## Si(100)-(2×1):Cl with one Cl on each dimer atom, etch step (*Ge)(*Si)SiCl2 + HCl(g) → (*Si)SiCl3 + *GeH (HCl breaking the Si-Ge back bond; once the site has reacted with 1 Cl2; Ge in place of one of the site's Si neighbours), 1.18 nm^2 surface supercell
HSE06-D3(BJ)//r2SCAN+rVV10 with a CCSD(T) cluster correction results
remark: r2SCAN+rVV10 missed its lab check on barriers; includes the strain of a crowded layer
forward activation barrier starting from the adsorbed reactant: 1.74 eV
ETS relative to the separated reactants: 1.61 eV
reverse activation barrier, Ea,rev: 2.53 eV
effective activation energy Ea,eff (largest uphill climb from any state to a later one): 1.74 eV

## amorphous SiO2 slab with an areal density of 4.1 OH per nm², etch step (*O)3Si(OH) + HF(g) + HF(g) → (*O)3SiF + HF(g) + H2O(g) (HF replacing OH, with a second HF as the proton's relay), Si site with initial Si–O bond lengths of 1.60, 1.63, 1.64 and 1.64 Å, cell area 1.45 nm²
ωB97M-V//r2SCAN+rVV10 with a CCSD(T) cluster correction results
remark: r2SCAN+rVV10 missed its lab check on barriers; one patch of a glass that a learned potential made; one site of one small amorphous model; the surface is metastable, as it has a lower form
forward activation barrier starting from the adsorbed reactant: 0.93 eV
ETS relative to the separated reactants: -0.18 eV
ETS − E_products(ads): 1.25 eV
highest overall barrier between any state and a later state, with the desorption step counted: 1.15 eV